DFT results

Formula, Space group, Case, Theory, Remark, γ_surf [J m⁻²], expt.
TiCoSn (210) surface, F-43m, -, r2SCAN, -, 1.6, -
Cd2Al4Cr6Te15, P31m, (0001) surface, r2SCAN+rVV10, -, 0.1, -
Zr3SnC2Sb (001) surface, P2_1/m, -, r2SCAN, -, 0.2, -
AgPd7O12 (001) surface, P2/m, -, r2SCAN, -, 0.7, -
La2IrTa3O12 (011) surface, P-1, -, r2SCAN, -, 1.1, -
BaAu2SnSe4 (010) surface, I222, -, r2SCAN, -, 0.1, -
Ag10Si4O13 (01-1) surface, P-1, -, r2SCAN, -, 0.5, -
SrCu2Si (011) surface, Pmmn, -, r2SCAN, -, 0.9, -
Na2CrO3, Cc, (110) surface, r2SCAN, may be polar, 0.6, -
KNa7 (111) surface, Fm-3m, -, r2SCAN, -, 0.2, -
MgCrO4, P3121, "(01-11) surface, no spin", r2SCAN, -, 0.5, -
La2AcNi6B6C3 (116) surface, I4/mmm, nonmagnetic calculation, r2SCAN, -, 1.2, -
Ca7NdAl4Ta4O24 (100) surface, P1, -, r2SCAN+U, may be polar, 1.3, -
antiperovskite La3InO (111) surface, -, -, r2SCAN, -, 1.0, -
BaGa2Se4 (023) surface, Cccm, -, r2SCAN, may be polar, 0.4, -
NiAl2GeO6, R3, (2-1-16) surface, r2SCAN+U, -, 1.8, -
alpha-iron(III) oxide (0001) surface, R-3c, -, r2SCAN+U+rVV10, -, 1.6, Fe2O3 (R-3c): mean surface energy 1.357 J/m²
Cd5OS4 (118) surface, I-4m2, -, r2SCAN, -, 0.6, -
BaPbAlTaO6 (210) surface, F-43m, -, r2SCAN, -, 1.2, -
Tl2Cd5Te8 (301) surface, I-4m2, -, r2SCAN+rVV10, perhaps lowered by a distortion, 0.4, -
Pb3CdRu4O14 (010) surface, Pmna, -, r2SCAN, -, 1.1, -
TiFe, Pm-3m, "(210) surface, no spin", r2SCAN, -, 3.2, -
Cs3GdSc2O6 (20-1) surface, C2/m, -, r2SCAN, -, 0.2, -
Ti3Al7 (001) surface, C2/m, -, PBEsol, -, 1.3, -